Simulation summary

crystal, symmetry, method, formation energy [eV/atom]
Li5TiNAs2, P4/mmm, TPSS, -0.75
orthorhombic GaC2N, P222_1, DFT (PBEsol), 0.63
trigonal CoHg5O6, P3m1, DFT (PBE), -0.38
monoclinic Cu3Zn2Al5, Cm, DFT (LDA), -0.09